First-principles data

At the PBEsol with a finer k-mesh on r²SCAN+rVV10 geometries level, a shorted metal-ferroelectric-metal structure of Pca2_1 Hf0.5Zr0.5O2(111) with Ru(0001) as top and bottom electrodes (6 cation planes thick, ordered alloy, hcp Ru strained to fit the film, abrupt single-domain model, polarization counted from cubic fluorite, with Sn in place of all the outermost cations at its top interface) (remark: not checked against measurements) shows an excess energy of the P↑ state over the P↓ state of -0.39 J m-2.